First-principles data

formula	space group	experimental value	functional	result
Sr2Cu(BO3)2	P21/c	-	r2SCAN meta-GGA	electron mass (along b) 4.5 m_e; electron mass (along c) 9.4 m_e
LaMn4Si2	Cmmm	-	r2SCAN meta-GGA	electrons per atom (filled shells, La 5d) 2.4; band centre from the Fermi level (filled shells, La 5d) -2.57 eV; electrons per atom (filled shells, La 4f) 0.2; band centre from the Fermi level (filled shells, La 4f) -2.00 eV; electrons per atom (filled shells, Mn 3d) 5.5; band centre from the Fermi level (filled shells, Mn 3d) -3.39 eV
Na2LaYS4	P2/m	-	r2SCAN meta-GGA	electrons per atom (filled shells, La 5d) 1.8; electrons per atom (filled shells, La 4f) 0.2; band centre from the valence band top (filled shells, La 4f) -0.74 eV; electrons per atom (filled shells, Y 4d) 1.7; electrons per atom (filled shells, S 3p) 4.9; band centre from the valence band top (filled shells, S 3p) -1.25 eV
YNbB3	P21/m	-	r2SCAN meta-GGA	electrons per atom (filled shells, Y 4d) 2.0; band centre from the Fermi level (filled shells, Y 4d) -2.53 eV; electrons per atom (filled shells, Nb 4d) 4.0; band centre from the Fermi level (filled shells, Nb 4d) -2.92 eV; electrons per atom (filled shells, B 2p) 2.5; band centre from the Fermi level (filled shells, B 2p) -4.10 eV
YSc2Fe	P4/mmm	-	r2SCAN meta-GGA	calculated band gap 0.00 eV
CaFe2Al3	Cmcm	-	r2SCAN meta-GGA	resistivity times mean free path along worst axis 54.3 ×10⁻¹⁶ Ω m²
CeNi2Ge2	I4/mmm	band gap = 0 eV (a metal, no gap)	HSE06 hybrid DFT	calculated band gap 0.00 eV
AcUN3	Pm-3m	-	r2SCAN shifted to the HSE06 gap	refractive index at long wavelengths 3.04; electronic permittivity 9.23; refractive index at 589 nm 3.49; onset of direct absorption at 1 per μm 2.40 eV; calculated onset above band gap 0.29 eV; onset of direct absorption at 10 per μm 2.56 eV